Calculated properties

HSE06 gives WMoO₆ (R3m) (uniaxially strained by +1% along [0001]) a computed lowest direct band-gap energy E_dir of 3.517 eV, a strain energy Es of 0.653 meV atom⁻¹ and a longitudinal stress in uniaxial tension (+) or compression (−) of 1.506 GPa.
r2SCAN gives Mg5CdS6 (Cm) a Γ-point frequency of the computational cell's topmost phonon branch of 349.0 cm-1 and an enthalpy of mixing ΔH_mix from the F4̄3m end members CdS and MgS of -0.285 meV atom⁻¹.
HSE06 predicts that PdTe5 (P2/m) has a density of states within about 0.2 eV of the Fermi energy of 0.294 states/eV per atom.
LDA gives InGa6P7 (I-4m2) (remark: doubtful: it includes the strain energy of another functional's geometry) a formation energy of -0.37 eV per atom.
PBEsol gives LiHfRhSi (F4̄3m) a VRH Poisson's ratio of 0.289, a polycrystalline longitudinal elastic wave velocity vl of 5.373 km/s, a polycrystalline shear wave velocity of 2.926 km/s and a Debye temperature from elastic wave velocities of 401.1 K.
optB88-vdW+U gives IrWO₅ (I4mm) (remark: doubtful: a missing or small moment may come from starting with too little spin, or none) a total magnetic moment per atom of 0.00 Bohr magnetons per atom.
PBEsol gives LuScSe₂ (P4/mmm) a Debye temperature from elastic wave velocities of 271.6 K.
PBEsol predicts that Al₅PAs₂Sb₂ (Imm2) (remark: doubtful) has an average high-frequency dielectric constant of 10.50 and a n∞ (orientational average) of 3.240.
r2SCAN gives chalcopyrite ZnSnN2 (I-42d) (+0.5% biaxial strain in the (001) plane) a minimum optical phonon frequency ω_min at the Γ point (imaginary modes negative) of 142.4 cm-1.
PET-MAD-S 1.6+D3(BJ) (machine-learned potential) predicts that Sn₃Pb₂Si₃ (P3m1) (remark: without LO-TO splitting) has a highest Γ-point phonon frequency of 334 cm-1.
r2SCAN gives InAl₂As₂P (Pm) a crystallographic density Dx of 4.073 g cm⁻³, a mean distance to the closest neighbouring atom of 2.432 Å, a cell parameter a of 7.038 Å, a b-axis lattice constant of 4.071 Å, a unit-cell edge length c of 9.949 Å and an angle between the a and c axes of the conventional cell of 90.13 deg.
AM05 gives Co₆ZnGaGe₄ (P6/mmm) a total magnetic moment per atom of 0.06 Bohr magnetons per atom.
LDA gives In₂SnPb (I4̄m2) (uniaxially strained by +2% along [010]) an average volume per atom of 26.3 Å^3/atom.
LDA predicts that Cs₂SnI₃Br (I4mm) has a hole eff. mass (directional harmonic avg.) of 0.090 mₑ.
r2SCAN+D3(BJ)-ATM predicts that ScY₂AlO₆ (C2/m) has an effective mass of electrons of 0.98 mₑ.
PBEsol gives NaInGeO4 (I-4) a minimum optical phonon frequency ω_min at the Γ point (imaginary modes negative) of 136.3 cm-1.